Simulation summary

We ran rev-vdW-DF2 on the reaction WO((CH3)3CN)* → W((CH3)3CN)* + O* on W(110) (remark: the saddle has no imaginary mode on a rigid slab; the barrier may be too low, as DFT didn't follow the whole path) and found that its W-O distance in the transition state (breaking bond) is 3.18 Å, its net Bader charge on the adsorbate in the transition state is -1.93 e and its zero-point correction to the forward barrier is -0.03 eV.
We ran rev-vdW-DF2 on WO(OH)Cl2(a) + H(a) → WOCl2(a) + H2O(a) on tetragonal WSi2(112) (Si-terminated) (remark: the saddle is only one stage's, and another may be higher; DFT didn't follow the whole path) and found that its W-O distance in the transition state (breaking bond) is 3.52 Å, its O-H distance in the transition state (forming bond) is 0.98 Å, its magnitude of the transition state's imaginary frequency (rigid slab) is 69 cm-1, its net Bader charge on the adsorbate in the transition state is -0.84 e and its zero-point correction to the forward barrier is 0.03 eV.